Simulation summary

r2SCAN+rVV10 run on a-Al2O3 (7.2 OH/nm²), reaction Ru(dmbd)(CO)3 → Ru(dmbd)(CO)2* + CO (Ru(dmbd)(CO)3 = tricarbonyl(2,3-dimethylbutadiene)ruthenium), simulation cell cross-section 1.11 nm² (remark: one patch of a glass that a learned potential made; the slab has a lower form) finished: dTS(Ru–O) of the bond formed in the reaction = 2.77 Å, Ru–C separation at the saddle point for the bond that breaks = 2.76 Å, lower bound on the saddle-point imaginary frequency = 139 cm⁻¹, ZPE correction to the transition-state energy, relative to the separated reactants = -0.01 eV